DFT results

Formula & Symmetry & System & Method & Computed minimum direct energy gap [eV] & experiment \\
\hline
wurtzite CdSe & P6_3mc & on the r2SCAN+rVV10 structure & CAM-B3LYP & 3.92 & band gap 1.75 eV (n-type) \\